monoclinic ordered In$_{0.5}$GaAl$_{0.5}$O$_{3}$ in C2/c, (100) surface plane, 9.3 Å film; sX-LDA; calculated lowest direct bandgap 4.006 eV